Simulation summary

HSE06 with spin-orbit coupling predicts that Bi2InAlS5 in P3m1 has a Rashba parameter at the valence band maximum (HSE06) of 0.55 eV Å, an overall single-axis fraction of the CBM spin texture (HSE06) of 50 %, an offset of the smallest direct gap above the band gap from the HSE06 hybrid functional with spin-orbit interaction of 0.00 eV, a HSE06-calculated overall uniaxial share of spin polarisation at the valence band edge of 50 % and a valley splitting Δv of the valence band edge at the HSE06 level of 0.000 meV.
r²SCAN+rVV10 gives BaMgSbAs in Imm2, #44 a net magnetization of 0.00 μB per atom.
r²SCAN+rVV10 predicts that RbNbS2 in R3m, #160 has a net magnetization of 0.00 μB per atom.
anisotropic Eliashberg theory in PBEsol gives LiLa2Rh in Fm-3m a Tc (aniso. Eliashberg) of 6.5 K.
r²SCAN+rVV10 predicts that LiLa2O2(PO4) in P2/c, #13 has a mean atomic volume of 13.3 Å³/atom.
Experimentally, NH4CdCl3 (Pnma) has a density of 2.93 g/cm³. r²SCAN+rVV10 predicts that NH4CdCl3 in Pnma has a crystal density of 3.01 g cm⁻³, an energy relative to competing phases of -7 meV per atom and a cohesive energy (E_coh) of 3.11 eV/atom.
r2SCAN predicts that CaGaGe in P-6m2, #187 has a hyperbolic bandwidth of 0.11 eV, a chroma √(a*² + b*²) of 15, a lightness index L* of 66, a CIELAB red–green component of -1, a colour coordinate b* of -14 and a minimum plasma frequency over polarization directions of 3.63 eV.
HSE06 gives Ba2GeBr6 in P31m a calculated lowest direct bandgap of 4.70 eV.